DFT results

| compound | space group | case | theory | nearest-neighbor distance of In at the dislocation core [Å] | q_Löwdin(In) at the dislocation core [e] | core-centre distance of the minimum-energy site [Å] | excess Voronoi volume of the lowest-energy site, evaluated in the undecorated dislocation core [%] |
|---|---|---|---|---|---|---|---|
| Nb | Im-3m | Nb-site In impurity at the edge dislocation (b = 1/2⟨111⟩), 1/2⟨111⟩(110) slip system, dislocation line along ⟨112⟩, one defect every 8.0 Å along the dislocation | DFT-PBEsol | 2.87 | -0.78 | 1.9 | 12.2 |